c-Si, gold on a lattice site neighboring carbon on a lattice site (Au_Si–C_Si), charge 0, spin 1/2, about Cs symmetry, nucleus: Si with 3 Si at 2.34 to 2.40 Å and 1 Au at 2.47 Å, 3.75 Å from the atom with the most spin, mean of 2 alike by PBEsol on HSE06 geometries -> site spin magnetisation (Voronoi-cell integration) 0.054 electrons
isomerization of the cyclic adsorbate cyclo[C(CH₃)(O)CHCHCHCH]* to ring-opened CH₃C(O)CHCHCHCH* on Ir(211) by r²SCAN+rVV10//rev-vdW-DF2 (remark: the same calculation in rev-vdW-DF2 missed its lab check) -> transition-state energy relative to the adsorbed reactant 1.14 eV
amorphous 1:3:6 indium-gallium-zinc oxide, Ga atom (bonded to 5 O; 3.13 Å from the defect) at interstitial H (charge +1; as a hydroxyl; nearest metals Zn at 2.5 Å, Zn at 2.5 Å, Zn at 2.5 Å, In at 2.6 Å and Zn at 3.1 Å) by DFT (r2SCAN) (remark: not checked against measurements; a learned potential made the glass; without the cell's charged background, about 0.2 eV higher per unit of positive charge; with the core hole its sign may differ) -> initial-state Ga 1s binding energy relative to the average for gallium in the defect-free film 0.14 eV, initial-state contribution to the Ga 1s binding energy shift, referenced to the same atom with no defect present 0.15 eV
MnP-type RhSi by LAK (remark: not checked against measurements) -> (ρ₀λ)_a, constant mean free path 111 ×10⁻¹⁶ Ω m², ρ₀λ product along b (constant mean free path approximation) 16.8 ×10⁻¹⁶ Ω m², c-axis ρ₀λ figure of merit in the constant-mean-free-path approximation 30.3 ×10⁻¹⁶ Ω m², (ρ₀λ)_avg, average over transport directions, constant mean free path 29.5 ×10⁻¹⁶ Ω m²